a-InGaZnO₄ cooled at a rate of 3 × 10¹² K/s, O atom (of those within 4 Å) whose 1s level changes most at an O vacancy (charge +2); HSE06 ΔSCF on r2SCAN geometries (remark: not checked against measurements; a learned potential made the glass; without the cell's charged background, about 0.2 eV higher per unit of positive charge; some sites aren't minima in HSE06; some sites include a lasting rearrangement of the glass); O 1s XPS binding-energy shift from the element's mean in the defect-free film (38-site average) 0.34 eV; O 1s core-level binding energy shift relative to the O average in the defect-free film (minimum over 38 sites) -0.42 eV; O 1s binding energy minus its mean over O atoms in the defect-free film, highest of 38 sites 1.30 eV; O 1s core-level binding energy shift relative to the O average in the defect-free film, averaged over the 4 sites bonded to 2 In and 2 Ga 0.38 eV; mean O 1s core-level binding-energy shift over the 5 sites bonded to 2 In, 1 Ga and 1 Zn (relative to the O mean in the defect-free film) 0.36 eV; mean O 1s core-level binding-energy shift over the 3 sites bonded to 3 In (relative to the O mean in the defect-free film) -0.02 eV
bare β-Ga2O3(010), surface Ga atom (bonded to H and 3 O; 0.2 Å above the adsorbate-free surface's top heavy atom) beside reacted SiH3(NiPr2) (split into C6H16NSi (on Ga and O) and H (on Ga)), coverage 0.73 per nm²; HSE06 ΔSCF on r2SCAN+rVV10 geometries (remark: its lab check passed, but had no case like this; the surface is metastable, as it has a lower form; its calibration, in a metal, may not carry over; other products may be lower); Ga 2p3/2 binding energy (referenced to the vacuum level of the adsorbate-free surface, calibrated to one measured line) 1122.97 eV
junction of amorphous HfO₂ and amorphous SiO₂ between TiN(001) slabs with its oxygen content raised by 1.7 atoms per square nanometer, Si atom (bonded to 3 O at 1.61 to 1.66 Å and 1 Si at 2.41 Å; 1.4 Å from the defect's centre; 5.3 Å into the amorphous SiO2 from the electrode's outer plane) at an O vacancy (4.1 Å into the amorphous SiO2 from the electrode's outer plane) in a stack; LAK ΔSCF on r2SCAN geometries (remark: atoms' shifts narrowly missed their lab check; one small model of the interface; the stack has a lower, rebuilt form; the frozen core made Si's shifts 12% too large in test molecules); Si 2p core-level shift (CLS) referenced to the same atom in the defect-free cell -1.03 eV
metathesis reaction SiHCl₃ + Ga(CH₃)₃ → SiHCl₂CH₃ + Ga(CH₃)₂Cl in the gas phase; transition-state theory with Eckart tunneling on r2SCAN-D4//ωB97X-D3(BJ) (remark: not checked against measurements); common logarithm of the high-pressure limiting rate coefficient in cm³ molecule⁻¹ s⁻¹ at 100 °C -27.9; common logarithm of the high-pressure limiting rate coefficient in cm³ molecule⁻¹ s⁻¹ at 200 °C -25.2; common logarithm of the high-pressure limiting rate coefficient in cm³ molecule⁻¹ s⁻¹ at 300 °C -23.5; common logarithm of the high-pressure limiting rate coefficient in cm³ molecule⁻¹ s⁻¹ at 400 °C -22.2
aqueous cleavage of the B-O bond of BF2-OSi(OH)3 (a cluster model of borosilicate glass) by HO2⁻ (keeping its O-O bond), 3 further explicit waters, etchant at 1 mol/L, associative path; ωB97M-V/C-PCM//B3LYP-D4 (remark: this method missed its lab check; in ωB97M-V/SMD it lies below a neighboring minimum, so is no barrier from that side); ΔG of TS2 vs. separated reactants (H transfer, 25 °C) -49.5 kJ mol⁻¹
the reaction Cu(P(CH3)3)(acac)* → Cu(CH3C(O)CHC(CH2)O)(P(CH3)3)* + H* on Al-terminated θ-CuAl2(001) precovered with 5.5 C2H5 per nm², 1.83 nm² cell, acac: acetylacetonate; harmonic transition-state theory on r2SCAN+rVV10//rev-vdW-DF2 (remark: the same calculation in rev-vdW-DF2 missed its lab check on clean surfaces' barriers; the surface itself rearranges; the layer rearranges into a higher form than its reference, and a lower one may exist; may be too fast, as any rise to the separated fragments isn't counted); log₁₀ of the reaction probability per gas-surface collision at 300 °C, without blocking by the layer -10.4
orthorhombic tantalum(V) nitride, gold in an interstitial position (Auᵢ), with the pure elements as reservoirs; rev-vdW-DF2 with HSE06 band edges (remark: a lower state may be missing; not checked against measurements); ΔH_f (E_F = E_VBM + E_g/2) 1.75 eV; most stable charge state with the Fermi level at midgap 1 e
the reactant complex of the gas-phase abstraction Ir(MeCp)(chd) + F → Ir(cyclo[C(CH2)CHCHCHCH])(chd) + HF, doublet; chd: 1,3-cyclohexadiene; ωB97X-D3(BJ); ΔS with respect to the free reactants at 298 K and 1 bar -122.9 J/(mol K); length of the additional Ir-F bond between the two reactants 2.11 angstrom; Mayer bond order (MBO) of the additional Ir–F bond linking the reactants 0.56; net charge of the first reactant fragment from Hirshfeld population analysis 0.36 e; net spin population on the first reactant fragment 0.88